r2SCAN meta-GGA predicts that substitutional Si at the Ti site of the Σ5 (310)[001] CSL symmetric tilt boundary in rock-salt TiN (substitutional at the most open Ti site, one solute per 0.57 nm²) (remark: not checked against measurements) has an E$_{seg}$ vs. substitutional solute in bulk TiN (E$_{seg}$ < 0: segregation favored) of -0.19 eV.